Zr3Ni4Bi4 (No. 121), at a temperature of 300 K | DFT (r2SCAN) | κL ∥ a (within one 100 nm grain): 3.4 W/(m·K) | intragranular κ_lat along the b axis (grain size 100 nm): 3.4 W/(m·K) | κL along c in a single 100 nm grain: 3.2 W/(m·K)
ordered Mg0.2Hg0.8Te (No. 119), electrons as charge carriers | r2SCAN + SOC (remark: The undoped crystal's own electrons and holes change the coefficient by 10 μV/K or more up to 10¹⁸ per cm³ at 300 K, up to 10¹⁸ at 600 K and up to 10¹⁹ at 900 K, and the second set's often at heavier doping and lower temperature too. Those values hang on the gap, and on giving electrons and holes the same relaxation time. r2SCAN usually makes a gap too narrow. HSE06 gives these bands a gap of 0.22 eV) | thermopower S with 1e+18 carriers/cm³ at 900 K: -74 μV K⁻¹ | thermopower S with 1e+19 carriers/cm³ at 900 K: -94 μV K⁻¹